{"formula": "rutile OsO₂", "xc": "r2SCAN+D4", "total magnetic moment per atom [μB per atom]": 0.0}
{"formula": "columbite CoNb₂O₆", "xc": "B3LYP", "calculated energy gap [eV]": 4.0}